{"formula": "GaAlSb2 (010) surface", "sg": "Cm", "case": "slab thickness = 4.4 Å", "xc": "DFT-PBE", "surface energy per unit area [J/m^2]": 0.41}
{"formula": "rock-salt ZrN", "sg": "Fm-3m", "case": "(001) surface, 13.8 Å film", "xc": "rVV10", "remark": "doubtful: it includes the strain energy of another functional's geometry", "surface energy per unit area [J/m^2]": 1.65}
{"formula": "β1-Cu3Al (110) surface", "sg": "Fm-3m", "case": "slab thickness = 6.2 Å", "xc": "DFT-r2SCAN", "remark": "doubtful: it includes the strain energy of another functional's geometry", "surface energy per unit area [J/m^2]": 1.60}
{"formula": "δ-titanium nitride (110) surface", "case": "slab thickness = 5.9 Å", "xc": "MACE-MPA-0 (machine-learned potential)", "surface energy per unit area [J/m^2]": 2.62}
{"formula": "C54 TiGe2", "sg": "Fddd", "case": "(100) surface, 6.2 Å film", "xc": "r²SCAN+D3(BJ)-ATM", "surface energy per unit area [J/m^2]": 1.86}
{"formula": "GaAl2As3", "sg": "Imm2", "case": "(100) surface, 6.1 Å film", "xc": "PET-OMAD-S (machine-learned potential)", "surface energy per unit area [J/m^2]": 0.77}
{"formula": "V3B4", "sg": "Immm", "case": "(100) surface, 4.4 Å film", "xc": "DFT-r2SCAN", "remark": "doubtful: it includes the strain energy of another functional's geometry", "surface energy per unit area [J/m^2]": 3.89}
{"formula": "alpha-MoSi2", "sg": "I4/mmm", "case": "(110) surface, 13.5 Å film", "xc": "PET-MAD-S 1.6 (machine-learned potential)", "surface energy per unit area [J/m^2]": 2.18}
{"formula": "HfSnO4 (010) surface", "sg": "Cmmm", "case": "slab thickness = 13.7 Å", "xc": "DFT-PBEsol", "surface energy per unit area [J/m^2]": 1.24}
{"formula": "pyrite-type PtSb2", "sg": "Pa-3", "case": "(001) surface, 9.8 Å film", "xc": "DFT-r2SCAN", "remark": "doubtful: it includes the strain energy of another functional's geometry", "surface energy per unit area [J/m^2]": 0.80}
{"formula": "PtNi5 (110) surface", "sg": "Pmmm", "case": "slab thickness = 6.3 Å", "xc": "DFT-PBE", "surface energy per unit area [J/m^2]": 1.76}
{"formula": "BaCu2Ga (11-20) surface", "sg": "R-3m", "case": "slab thickness = 8.7 Å", "xc": "r²SCAN+D3(BJ)", "remark": "doubtful: it includes the strain energy of another functional's geometry", "surface energy per unit area [J/m^2]": 1.02}
{"formula": "tetragonal tungsten disilicide (001) surface", "case": "slab thickness = 3.9 Å", "xc": "DFT-PBE", "remark": "doubtful: it includes the strain energy of another functional's geometry", "surface energy per unit area [J/m^2]": 2.39}
{"formula": "Mg2Sc (10-10) surface", "sg": "P6_3/mmc", "case": "slab thickness = 8.3 Å", "xc": "DFT-r2SCAN", "surface energy per unit area [J/m^2]": 0.92}
{"formula": "Al2PSb (11-20) surface", "sg": "R3m", "case": "slab thickness = 16.6 Å", "xc": "DFT-PBE", "surface energy per unit area [J/m^2]": 0.51}
{"formula": "CuO (cupric oxide)", "sg": "P4_2/mmc", "case": "(101) slab, slab thickness = 7.7 Å", "xc": "DFT-PBE", "surface energy per unit area [J/m^2]": 0.58}
{"formula": "BaNCSCl (010) surface", "sg": "P2_1/m", "case": "slab thickness = 4.6 Å", "xc": "DFT-r2SCAN", "remark": "doubtful: it includes the strain energy of another functional's geometry", "surface energy per unit area [J/m^2]": 0.23}
{"formula": "CoNiSnSi (110) surface", "sg": "P4mm", "case": "slab thickness = 9.1 Å", "xc": "PET-OMat-S (machine-learned potential)", "surface energy per unit area [J/m^2]": 0.78}
{"formula": "NiMg (110) surface", "sg": "Pm-3m", "case": "slab thickness = 10.6 Å", "xc": "DFT-PBEsol", "surface energy per unit area [J/m^2]": 1.35}
{"formula": "low cristobalite (silica)", "case": "(100) slab, slab thickness = 4.9 Å", "xc": "DFT-PBE", "surface energy per unit area [J/m^2]": 0.62, "measured": "SiO2 (phase not stated): mean surface energy 0.2577 J/m² (powder, filler surface in air, sum of dispersion and polar components, gravimetric wetting measurement)"}
{"formula": "CoAl7 (110) surface", "sg": "P2/m", "case": "slab thickness = 9.6 Å", "xc": "DFT (LDA)", "remark": "doubtful: it includes the strain energy of another functional's geometry", "surface energy per unit area [J/m^2]": 0.75}
{"formula": "wurtzite gallium nitride (10-10) surface", "case": "slab thickness = 11.2 Å", "xc": "PET-OMAD-S (machine-learned potential)", "surface energy per unit area [J/m^2]": 1.72}
{"formula": "GaAl3S6 (010) surface", "sg": "Cm", "case": "slab thickness = 7.2 Å", "xc": "PET-MAD-S 1.6 (machine-learned potential)", "surface energy per unit area [J/m^2]": 0.56}
{"formula": "α-vanadium pentoxide (010) surface", "sg": "Pmmn", "case": "slab thickness = 11.6 Å", "xc": "SevenNet-0+D3(BJ) (machine-learned potential)", "surface energy per unit area [J/m^2]": 0.74}
{"formula": "Zr3RhCu2 (100) surface", "sg": "Cmmm", "case": "slab thickness = 9.1 Å", "xc": "PET-OMAD-S (machine-learned potential)", "surface energy per unit area [J/m^2]": 1.44}
{"formula": "Sc2GaN3 (001) surface", "sg": "I4/mmm", "case": "slab thickness = 6.6 Å", "xc": "PW91", "remark": "doubtful: it includes the strain energy of another functional's geometry", "surface energy per unit area [J/m^2]": 0.89}
{"formula": "Cd2ZnS2Se", "sg": "I-4m2", "case": "(100) surface, 4.1 Å film", "xc": "DFT (LDA)", "remark": "doubtful: it includes the strain energy of another functional's geometry", "surface energy per unit area [J/m^2]": 0.43}
{"formula": "Mg", "sg": "Fm-3m", "case": "(311) surface, 8.1 Å film", "xc": "PET-MAD-S 1.6 (machine-learned potential)", "surface energy per unit area [J/m^2]": 0.83, "measured": "Mg (P63/mmc): mean surface energy 0.79 J/m²"}
{"formula": "HfO2 (hafnium oxide)", "sg": "Pca2_1", "case": "(100) slab, slab thickness = 7.8 Å", "xc": "DFT-PBE", "remark": "doubtful: it includes the strain energy of another functional's geometry", "surface energy per unit area [J/m^2]": 1.18}
{"formula": "FePtPd2Ni2 (100) surface", "sg": "C2", "case": "slab thickness = 8.7 Å", "xc": "DFT-PBE", "remark": "doubtful: it includes the strain energy of another functional's geometry", "surface energy per unit area [J/m^2]": 1.64}
{"formula": "IrCoGeSi (100) surface", "sg": "P2_1", "case": "slab thickness = 18.8 Å", "xc": "DFT-r2SCAN", "surface energy per unit area [J/m^2]": 1.27}
{"formula": "Mg3ZnS4", "sg": "P4/mmm", "case": "(110) surface, 12.7 Å film", "xc": "MACE-MPA-0 (machine-learned potential)", "surface energy per unit area [J/m^2]": 0.35}